Formula	Space group	System	Method	Remark	Result
Ni2PtCo2(001) surface	C2/m	4.0 Å slab	DFT-HSE06	doubtful: the run may have ended in a false, metastable or unconverged electronic or spin state	WF 4.17 eV
CoMo5Nb6(001) surface	Immm	13.5 Å slab	DFT-PBEsol	-	WF 4.67 eV
SnSi3O8	P3	-	DFT-PBEsol	doubtful: the cell and its end members may not have kept one structure	SiO2–SnO2 mixing energy (P6322 endmembers as reference) 6.966 meV/atom
CoNiGe2	Pmn21	-	DFT-r2SCAN	-	cell length a 3.381 angstrom; unit-cell parameter b 5.222 angstrom; length of lattice vector c 5.914 angstrom; mass density 8.360 g/cm³; mean nearest-neighbor separation 2.317 angstrom; separation of the closest pair of atoms 2.304 angstrom